We ran r2SCAN + SOC on CdC₆O₄Cl₂·3H₂O (C2/c, #15) (remark: The undoped crystal's own electrons and holes change the coefficient by 10 μV/K or more up to 10¹⁸ per cm³ at 900 K, and the second set's often at heavier doping and lower temperature too. Those values hang on the gap, and on giving electrons and holes the same relaxation time. r2SCAN usually makes a gap too narrow. HSE06 gives these bands a gap of 2.11 eV; The holes are so heavy that they may hop rather than move in bands, which the calculation assumes) and found that its undoped Seebeck coefficient (third, 600 K) is 1039 μV/K. We ran r2SCAN + SOC on Sr₂AlSiP (P2₁/m, #11) (remark: The undoped crystal's own electrons and holes change the coefficient by 10 μV/K or more up to 10¹⁸ per cm³ at 600 K and up to 10¹⁹ at 900 K, and the second set's often at heavier doping and lower temperature too. Those values hang on the gap, and on giving electrons and holes the same relaxation time. r2SCAN usually makes a gap too narrow. HSE06 gives these bands a gap of 0.73 eV) and found that its undoped Seebeck coefficient (third, 300 K) is -18 μV/K. When Sc₂Pt₃Si₂ (Pbam, #55) is calculated with r2SCAN + SOC (remark: The undoped crystal's own electrons and holes change the coefficient by 10 μV/K or more up to 10²¹ per cm³ at 300 K, up to 10²¹ at 600 K and up to 10²¹ at 900 K, and the second set's often at heavier doping and lower temperature too. Those values hang on the overlap, and on giving electrons and holes the same relaxation time. HSE06 gives these bands no gap), the undoped Seebeck coefficient (300 K) is 9 μV/K. We ran r2SCAN + SOC on Bi₄GeS₇ (Cm, #8) (remark: The undoped crystal's own electrons and holes change the coefficient by 10 μV/K or more up to 10¹⁹ per cm³ at 600 K and up to 10²⁰ at 900 K, and the second set's often at heavier doping and lower temperature too. Those values, of which some even have their sign reversed, hang on the gap, and on giving electrons and holes the same relaxation time. r2SCAN usually makes a gap too narrow. HSE06 gives these bands a gap of 0.56 eV) and found that its undoped Seebeck coefficient (third, 300 K) is 35 μV/K. We ran HSE06 + SOC on AgP15 (P-1) and found that its undoped Seebeck coefficient (900 K) is 63 μV/K. We ran r2SCAN + SOC on HgGa₂Se₂ (R3̄m, #166) and found that its undoped Seebeck coefficient (600 K) is -193 μV/K. We ran HSE06 + SOC on Ba₂InSbS₅ (Cmc2₁, #36) and found that its undoped Seebeck coefficient (b, 900 K) is 3 μV/K. When Mo2SeS3 (P3m1) is calculated with HSE06 + SOC, the undoped Seebeck coefficient (c, 600 K) is 964 μV/K and the undoped Seebeck coefficient (c, 900 K) is 338 μV/K. When CuAlTe₂ (Pm, #6) is calculated with HSE06 + SOC, the undoped Seebeck coefficient (600 K) is -60 μV/K. We ran HSE06 + SOC on BaIn₂As₂ (P2/m, #10) and found that its undoped Seebeck coefficient (best conducting, 300 K) is -222 μV/K and its undoped Seebeck coefficient (second, 300 K) is -846 μV/K. When ordered Ga₀.₂Al₀.₈Sb (Imm2, #44) is calculated with r2SCAN + SOC (remark: The undoped crystal's own electrons and holes change the coefficient by 10 μV/K or more up to 10¹⁸ per cm³ at 900 K, and the second set's often at heavier doping and lower temperature too. Those values hang on the gap, and on giving electrons and holes the same relaxation time. r2SCAN usually makes a gap too narrow. HSE06 gives these bands a gap of 1.38 eV), the undoped Seebeck coefficient (b, 900 K) is 39 μV/K. When low-temperature monoclinic BaBiO₃ (P2₁/c, #14) is calculated with r2SCAN + SOC (remark: The undoped crystal's own electrons and holes change the coefficient by 10 μV/K or more up to 10¹⁸ per cm³ at 300 K, up to 10²⁰ at 600 K and up to 10²⁰ at 900 K, and the second set's often at heavier doping and lower temperature too. Those values, of which some even have their sign reversed, hang on the gap, and on giving electrons and holes the same relaxation time. r2SCAN usually makes a gap too narrow. HSE06 gives these bands a gap of 0.60 eV), the undoped Seebeck coefficient (second, 900 K) is -6 μV/K. We ran HSE06 + SOC on BaP₁₀ (Cmc2₁, #36) and found that its undoped Seebeck coefficient (a, 900 K) is 13 μV/K and its undoped Seebeck coefficient (c, 900 K) is -40 μV/K. We ran HSE06 + SOC on BaLaAuSe2S (Cmcm) and found that its undoped Seebeck coefficient (a, 900 K) is -329 μV/K, its undoped Seebeck coefficient (b, 900 K) is 5 μV/K and its undoped Seebeck coefficient (c, 900 K) is -290 μV/K. We ran HSE06 + SOC on Cu₂HfTe₃ (C2/m, #12) and found that its undoped Seebeck coefficient (best conducting, 900 K) is -12 μV/K. When SrCa2SbN (P4/mmm) is calculated with HSE06 + SOC, the undoped Seebeck coefficient (600 K) is -55 μV/K.